cubic BaSrMg (F-43m)
functional: HSE
energy of formation: 0.14 eV per atom